Substitutional chromium on the titanium site in MgAgAs-type TiPtGe (1-in-8 replacement) was studied in rev-vdW-DF2, where its net spin moment of the cell equals 2 μB and its largest spin moment on one atom equals 2.478 μB.

Within SOGGA, the (110) surface of Ti3Fe4Ga (space group P4/mmm) (8.2 Å film) is found to have a work function of 4.5 eV.

Within DFT (r2SCAN), substitutional gold on the magnesium site (14-fold site) in BaMg6Al2 (space group P4/mmm) (doped with 4.17% gold) is found to have a density of states within about 0.4 eV of the Fermi level of 0.398 states/eV per atom.

NiCu4Al2(0 1 0) (space group Cm) (film thickness 8.9 Å) was studied in HSEsol (remark: doubtful: it includes the strain energy of another functional's geometry), where its surface energy equals 1.8 J/m².

TiHf6Zr2 (space group Amm2) was studied in DFT (r2SCAN), where its volume equals 22 Å³ per atom.

AgCu3 (space group P4/mmm) was studied in DFT (r2SCAN), where its density of states within about 0.2 eV of the Fermi level equals 0.279 states/eV per atom.

NbMoS2Se2 (space group Cm) was studied in HSE06+D3(BJ), where its density of states within about 0.2 eV of the Fermi level equals 0.341 states/eV per atom.

Within DFT (r2SCAN), Zn4STe3(1 0 0) (space group I-42m) (film thickness 14.7 Å) is found to have an electron affinity of 3.6 eV.

A neutral antimony-on-sulfur antisite (6-fold site) in InSbSTe2 (space group P1) (30-atom supercell, referenced to the pure elements) was studied in r2SCAN+D4, where its defect formation energy equals 1.4 eV.

TaNbSnO6 (space group Cm) was studied in hybrid DFT (HSE06), where its volume equals 15 Å³ per atom.

Substitutional nickel on the rhodium site in Ba2RuRhGe2 (space group P-4m2) (1-in-4 replacement) was studied in WC (remark: doubtful: it includes the strain energy of another functional's geometry), where its substitution energy equals 0.8 eV.

Within DFT (r2SCAN), substitutional germanium on the silicon site in La2RhSi3 (space group P6/mmm) (1-in-12 replacement) is found to have a substitution energy of 0.0 eV.

Within DFT (PBEsol), V5MnFe4(1 1 0) (space group P4/mmm) (film thickness 8.0 Å) is found to have a surface energy of 2.8 J/m².

YRh2Ga2 (space group P4/nmm) was studied in hybrid DFT (HSE06), where its calculated band gap equals 0.0 eV.

A neutral sulfur vacancy (site 2 of 3) in Mo3S3Se2Te (space group P1) (36-atom supercell, referenced to the pure elements) was studied in r2SCAN+D3(BJ), where its defect formation energy equals 3.3 eV.

Hg4ZnS5 (space group I-4m2) was studied in DFT (PBEsol), where its lattice constant a equals 4.063 Å, its lattice constant c equals 29.16 Å, its density equals 7.092 g/cm³, its mean distance to the nearest neighbour equals 2.484 Å and its shortest distance between two atoms equals 2.359 Å.